Computed values

| Crystal | Space group | Functional | Result |
|---|---|---|---|
| La3SnO | No. 65 | r2SCAN+rVV10 | elastic constant (C11) 127 GPa; elastic constant (C12) 38.1 GPa; elastic constant (C13) 38.7 GPa; elastic constant (C22) 99.7 GPa; elastic constant (C23) 35.6 GPa; elastic constant (C33) 144 GPa |
| BaNi2Ga5 | No. 71 | DFT-r2SCAN | elastic constant (C44) 40.6 GPa; elastic constant (C55) 44.4 GPa; elastic constant (C66) 65.3 GPa |